Computed values

compound, symmetry, method, mean atomic volume [Å³ per atom]
MgCoRuTa, F4̄3m, DFT-r2SCAN, 14.2